With r²SCAN on HSE06 geometries, we obtain for the Ge(C)–O(C) center in cubic diamond (C) (charge +1, spin 1/2, about Cs symmetry, nucleus: Ge with 1 O at 1.77 Å and 3 C at 1.77 to 1.78 Å, part of the defect, 2.73 Å from the atom with the most spin) a ⁷³Ge quadrupolar coupling constant of -154 MHz and a Voronoi spin population of the atom of 0.008 electrons.
Calculations on the N(O)–Y(Ge) center in α-quartz GeO2 (charge 0, spin 1, about C1 symmetry, nucleus: Ge with 3 O at 1.74 Å and 1 N at 1.87 Å, 1.87 Å from the atom with the most spin) with HSE06 hybrid DFT yield a ⁷³Ge quadrupolar coupling constant of -13.5 MHz, an electric field gradient asymmetry parameter of 0.66, a Voronoi spin population of the atom of 0.005 electrons, a local s-channel spin population (PAW-sphere projection) of -0.013 electrons, an atomic p spin population ρp (PAW sphere) of -0.018 electrons and a d-projected spin magnetization within the atom's PAW sphere of 0.015 electrons.
Calculations on the Ge(Zr)–Ti(Zr) center in m-ZrO2 (charge +1, spin 1/2, about C1 symmetry, nucleus: Ge with 5 O at 1.86 to 1.97 Å, part of the defect, 2.82 Å from the atom with the most spin) with DD-PBE0 on HSE06 geometries (remark: a lower, rearranged state exists) yield a ⁷³Ge quadrupolar coupling constant of -25.2 MHz and a Voronoi spin population of the atom of -0.005 electrons.
Calculations on the Ge(Y)–Ge(Y) center in cubic Y2O3 (charge -1, spin 1/2, on the Y site with 6 O at a mean 2.28 Å and the Y site with 6 O at a mean 2.28 Å, about C1 symmetry, nucleus: Ge with 3 O at 1.92 to 2.03 Å, part of the defect, 3.73 Å from the atom with the most spin) with r²SCAN on HSE06 geometries (remark: this charge is never the stable one) yield a ⁷³Ge quadrupolar coupling constant of 61.2 MHz and a Voronoi spin population of the atom of 0.001 electrons.